Relaxed structures from a DFT study of Be on Al's site next to S on N's site in AlN (P63mc)

They can include metastable forms, forms that only their symmetry keeps from distorting, and reference structures, such as a clean host or a free molecule. Many lattices were held, and may come from another functional. Learned potentials proposed many of the starting structures, and made any amorphous part.

A supercell with the defect (79 Al, 1 Be, 79 N and 1 S atoms), relaxed in r2SCAN:
160
Lattice="-12.4285 0 0 6.2142 -5.3817 9.9579 -1.5536 13.4542 0" pbc="T T T"
Al -6.182 1.793 0
Al -3.139 1.793 0
Al -10.874 4.487 0.007
Al -1.577 4.518 0.001
Al -12.429 7.17 0.003
Al -6.209 7.189 -0.001
Al -10.88 9.858 0.004
Al -7.773 9.87 0.001
Al -4.655 9.873 0.001
Al -1.549 9.858 0.002
Al -9.369 12.547 0.003
Al -3.059 12.549 0.004
Al -9.122 1.906 0.085
Al -0.198 1.906 0.087
Be -12.428 12.231 0.139
N -10.875 -0.94 1.883
N -7.773 -0.893 1.902
N -4.661 -0.893 1.894
N -1.548 -0.892 1.903
N -9.296 1.81 1.938
N -6.21 1.794 1.901
N -3.11 1.795 1.901
N -0.024 1.811 1.939
N -10.874 4.48 1.906
N -7.765 4.482 1.893
N -4.661 4.479 1.893
N -1.556 4.486 1.902
N -9.323 7.166 1.892
N -6.213 7.176 1.903
N -3.106 7.169 1.892
N -0.001 7.164 1.904
N -10.875 9.849 1.904
N -1.554 9.849 1.903
N -7.768 9.864 1.907
N -4.66 9.865 1.907
Al -10.875 0.858 2.449
Al -7.753 0.887 2.512
Al -4.66 0.896 2.494
Al -1.568 0.888 2.514
Al -9.319 3.603 2.518
Al -6.212 3.588 2.493
Al -3.109 3.588 2.495
Al -0.002 3.605 2.52
Al -10.874 6.278 2.495
Al -7.772 6.275 2.479
Al -4.654 6.272 2.477
Al -1.556 6.28 2.497
Al -9.328 8.959 2.48
Al -6.213 8.971 2.488
Al -3.101 8.96 2.48
Al 0 8.962 2.49
Al -10.886 11.653 2.475
Al -7.772 11.668 2.473
Al -4.657 11.669 2.473
Al -1.543 11.653 2.474
N -9.318 -1.799 4.386
N -6.215 -1.78 4.371
N -3.106 -1.779 4.371
N -0.004 -1.799 4.387
N -7.764 0.899 4.401
N -4.66 0.9 4.392
N -1.557 0.9 4.403
N 1.553 0.893 4.367
N -9.322 3.594 4.406
N -6.214 3.589 4.391
N -3.106 3.587 4.394
N 0.001 3.597 4.407
N -7.778 6.267 4.368
N -4.649 6.266 4.367
N -1.556 6.277 4.397
N 1.556 6.279 4.396
N -9.33 8.958 4.376
N -6.214 8.969 4.408
N -3.098 8.957 4.377
N 0 8.962 4.391
Al -6.213 7.135 4.925
Al -7.798 9.883 4.924
Al -4.63 9.884 4.924
Al -7.773 -0.897 4.975
Al -4.661 -0.895 4.972
Al -1.549 -0.897 4.976
Al 1.554 -0.9 4.963
Al -9.327 1.792 4.974
Al -6.212 1.797 4.986
Al -3.109 1.796 4.988
Al 0.007 1.793 4.974
Al -7.766 4.485 4.993
Al -4.659 4.484 4.987
Al -1.557 4.486 4.992
Al 1.555 4.491 4.996
Al -9.315 7.17 4.987
Al -3.113 7.169 4.987
Al 0 7.172 4.986
Al -1.55 9.864 4.97
Al 1.55 9.864 4.971
N -6.242 -3.569 6.818
N -3.079 -3.569 6.818
N -6.214 7.138 6.801
N 0.002 -3.589 6.871
N 3.105 -3.589 6.872
N -7.77 -0.895 6.875
N -4.661 -0.902 6.877
N -1.55 -0.893 6.876
N 1.554 -0.895 6.87
N -6.212 1.791 6.881
N -3.109 1.794 6.885
N 0.004 1.798 6.875
N 3.104 1.795 6.875
N -7.764 4.485 6.888
N -4.663 4.485 6.884
N -1.557 4.486 6.888
N 1.556 4.489 6.89
N -9.304 7.174 6.892
N -3.123 7.173 6.892
N 0 7.17 6.886
Al -6.214 8.961 7.135
Al -6.22 -1.791 7.457
Al -3.101 -1.791 7.456
Al 0.003 -1.794 7.458
Al 3.104 -1.794 7.459
Al -7.771 0.9 7.462
Al -4.661 0.895 7.47
Al -1.549 0.903 7.463
Al 1.554 0.898 7.465
Al -6.213 3.585 7.477
Al -3.112 3.591 7.477
Al 0.001 3.593 7.472
Al 3.11 3.59 7.472
Al -7.741 6.278 7.514
Al -4.687 6.277 7.512
Al -1.562 6.28 7.479
Al 1.563 6.282 7.481
Al -3.103 8.97 7.46
Al 0 8.967 7.46
Al 3.104 8.971 7.46
S -4.661 -4.616 9.367
N -1.51 -4.478 9.364
N 1.554 -4.489 9.359
N 4.617 -4.477 9.364
N -6.238 -1.759 9.366
N -3.083 -1.759 9.363
N 0.004 -1.793 9.363
N 3.103 -1.792 9.365
N -4.66 0.89 9.369
N -1.544 0.914 9.364
N 1.551 0.899 9.367
N 4.654 0.909 9.362
N -6.213 3.568 9.372
N -3.105 3.581 9.373
N 0.002 3.598 9.373
N 3.103 3.585 9.37
N -7.724 6.254 9.405
N -4.704 6.253 9.404
N -1.567 6.283 9.378
N 1.568 6.286 9.379
Al -1.53 -0.864 9.953
Al 1.553 -0.893 9.954
Al -3.108 1.793 9.953
Al 3.104 1.8 9.953
Al 0 7.173 9.953
